Calculated properties

the aqueous cleavage of the Si-O bond of Si(OSiH3)(CH3)2-OSiH3 (a cluster model of a low-k organosilicate) by F⁻, 3 further explicit waters, etchant at 1 mol/L, associative path by ωB97M-V/SMD//B3LYP-D4 (remark: this method missed its lab check; the change with temperature is unreliable) -> ΔG‡ at 80 °C (maximum rise in G from the reactants or any prior minimum) 94.5 kJ/mol, log10(k_Eyring/s⁻¹) per bond at 80 °C with 1 mol/L etchant -1.1